Task: estimate the HSE result for a (11-20)-oriented surface of Cd₄HgSe₅ [R3m, #160] (6.5 Å slab).
Answer: ionization potential 6.09 eV